Calculated properties

HSE06 predicts that a tin-on-aluminum substitution (SnAl) in B3 AlAs (q = +1) has an on-site force constant of Sn (in any direction) of 11.7 eV/Å².

r²SCAN gives a tin-on-gallium substitution (SnGa) in zinc-blende GaSb (q = +1) an on-site force constant of Sn (in any direction) of 9.2 eV/Å².

PBEsol gives Sn on In's site in wurtzite InN in P63mc (charge +1) (remark: the host's gap nearly or wholly closes in this functional) an on-site force constant of Sn (softest direction) of 19.0 eV/Å², an on-site force constant of Sn (intermediate direction) of 19.8 eV/Å² and an on-site force constant of Sn (stiffest direction) of 19.8 eV/Å².

PBEsol predicts that a tin-on-silicon substitution (SnSi) in β-Si₃N₄ in P6₃/m (relaxed off-site Sn, interstitial–vacancy-like configuration, defect charge -2) (remark: its small supercell probably lowers the symmetry) has an on-site force constant of Sn (softest direction) of 11.3 eV/Å², an on-site force constant of Sn (intermediate direction) of 11.4 eV/Å² and an on-site force constant of Sn (stiffest direction) of 22.2 eV/Å².